First-principles data

According to rev-vdW-DF2, monoclinic MnSTe (No. 10) has a formation energy of -0.45 eV/atom. At the rev-vdW-DF2 level, Pb4SSe3 (Pmm2) shows a formation energy of -0.60 eV/atom. At the PET-OMAD-S (machine-learned potential) level, cubic Mg3Sb2As4 (No. 215) shows a formation energy of -0.10 eV/atom. According to PBEsol, tetragonal Pb2CSn (No. 115) has a formation energy of 0.92 eV/atom. According to SevenNet-l3i5+D3(BJ) (machine-learned potential), hexagonal GaInO3 has a formation energy of -1.80 eV/atom. According to r2SCAN, tetragonal NiWNb2Mo4 (No. 123) (1 + 1 superlattice) (remark: doubtful: it includes the strain energy of another functional's geometry) has a formation energy of 0.10 eV/atom. According to PBEsol+D3(BJ), orthorhombic InAlGaN3 (No. 25) (1 + 1 superlattice) (remark: doubtful: it includes the strain energy of another functional's geometry) has a formation energy of -0.68 eV/atom. At the PBEsol level, orthorhombic K2PtSeS (No. 47) (1 + 1 superlattice) (remark: doubtful: it includes the strain energy of another functional's geometry) shows a formation energy of -0.92 eV/atom. At the PBEsol level, hexagonal Na6BiP (No. 187) (3 + 3 superlattice) shows a formation energy of -0.33 eV/atom. According to LDA, orthorhombic KNaLi2Te2 (No. 49) (2 + 2 superlattice) (remark: doubtful: it includes the strain energy of another functional's geometry) has a formation energy of -1.06 eV/atom. According to r2SCAN, orthorhombic LiLaCdSbAs (No. 47) (2 + 2 superlattice) has a formation energy of -0.78 eV/atom. According to LDA, rhombohedral TaWN (No. 160) (1 + 1 superlattice) has a formation energy of -0.69 eV/atom. At the r2SCAN level, TaNbTiCN2 (P1) (2 + 2 superlattice) shows a formation energy of -1.04 eV/atom. At the LDA level, an ultrathin sheet of InSe (remark: doubtful: it includes the strain energy of another functional's geometry) shows a formation energy of -0.42 eV/atom. At the LDA level, tetragonal MgCdZn2O4 (No. 115) (2 + 2 superlattice) shows a formation energy of -1.89 eV/atom. According to r2SCAN+D3(BJ), an ultrathin sheet of GaSe has a formation energy of -0.63 eV/atom.